At the r2SCAN meta-GGA level, BeB2C4 (Cm) shows a shear elastic modulus of 132 GPa and an elastic modulus of 319 GPa. At the r2SCAN meta-GGA level, Sc<sub>3</sub>Ge<sub>2</sub> (scandium germanide) (I4/mcm, No. 140) shows a formation energy per atom of -0.87 eV per atom.